DFT results

- Na<sub>2</sub>B<sub>5</sub>C<sub>2</sub>N<sub>3</sub> (C222<sub>1</sub>): hybrid DFT (HSE06) computed least direct gap 2.18 eV
- beta-Al<sub>2</sub>TiO<sub>5</sub>: hybrid DFT (HSE06) computed least direct gap 5.10 eV, density 3.74 g/cm³, energy above competing phases 18 meV/atom [experiment: density 3.68 g/cm³ (theoretical full density)]